DFT results

Formula & Space group & Case & Functional & Remark & Result \\
\hline
Ba$_3$SnO$_4$ (barium tin oxide) & Amm2, #38 & - & mTASK & - & hole effective mass (harmonic mean over directions) 0.720 m_0; median ħω of optical transitions 9.287 eV \\
C$_{12}$H$_{30}$I$_4$N$_2$ & C2/m, #12 & at 1.5 GPa & WC & doubtful & hole effective mass (harmonic mean over directions) 5.309 m_0 \\